[PET-OMat-S (machine-learned potential)] tetragonal Ir₄Y₂GeSi₃ (P-4m2, no. 115), neutral boron at an interstitial site (Bᵢ), 30-atom cell, from the pure elements: defect formation energy = 1.20 eV
[SevenNet-l3i5 (machine-learned potential)] tetragonal AlCu₂Ta (P4mm, no. 99): lowest q = 0 optical phonon frequency ν_opt (minus sign if imaginary) = 112.6 cm-1
[MACE-MPA-0 (machine-learned potential)] trigonal CrMo₂VN₄ (11-20) surface (P3m1, no. 156), 6.9 Å film: surface formation energy = 1.95 J m⁻²
[DFT (PBEsol)] monoclinic NbV₂TiO₈ (Pm, no. 6), sulfur incorporated on the oxygen sublattice (S(O)) (site 4 of 8), 1 in 16: electronic DOS in a window of about ±0.4 eV centered on the Fermi energy = 0.306 states/eV per atom, spin polarisation in the vicinity of the Fermi level = 43.39 %, total magnetization of the cell = 4.025 μB, maximum site-projected spin moment = 0.879 μB
[DFT (r2SCAN)] SnGe2C (P-6m2), neutral Sn vacancy, 32-atom cell, from the pure elements: defect formation energy = 3.53 eV
[DFT (r2SCAN)] trigonal Cu₅Co₅Ru₂ (P3m1, no. 156), nickel incorporated on the copper sublattice (Ni(Cu)) (site 3 of 5), 6.67% Ni: electronic DOS in a window of about ±0.4 eV centered on the Fermi energy = 0.710 states/eV per atom, spin polarisation in the vicinity of the Fermi level = -20.46 %, total magnetization of the cell = 27.5 μB, maximum site-projected spin moment = 1.931 μB
[mBEEF] trigonal Pt₃Sn₂S₃Se₇ (P3m1, no. 156), neutral platinum self-interstitial (Ptᵢ), 45-atom cell (remark: doubtful: the cells may differ in a second way, such as a distortion that only some of them made, so their differences needn't come from the stated change): electronic DOS in a window of about ±0.4 eV centered on the Fermi energy = 0.175 states/eV per atom
[HLE17] tetragonal Al₃Ag (100) surface (P4/nmm, no. 129), 12.9 Å film (remark: doubtful): electronic DOS in a window of about ±0.2 eV centered on the Fermi energy = 0.379 states/eV per atom
[DFT (PBEsol)] monoclinic PdCo₂FeN (P2/m, no. 10), arsenic incorporated on the nitrogen sublattice (As(N)), 1 in 6: lattice constant a = 3.785 angstrom, unit-cell parameter b = 3.802 angstrom, lattice parameter c = 3.861 angstrom, mean distance between the dopant and its 6 nearest neighbours = 2.258 angstrom, ΔV_atom/V_atom = 4.573 %
[DFT (PBEsol)] tetragonal SnIn₂Se (110) surface (I-42d, no. 122), 9.0 Å film: electron affinity χ = 3.94 eV
[DFT (r2SCAN)] monoclinic Sn₅Ge₈Si (Cm, no. 8), neutral germanium vacancy (V(Ge)) (site 1 of 8), 42-atom cell, from the pure elements (remark: doubtful: it includes the strain energy of another functional's geometry): defect formation energy = 1.83 eV
[DFT (r2SCAN)] monoclinic AlPd₈Fe₂ (C2/m, no. 12): formation enthalpy = -0.32 eV atom⁻¹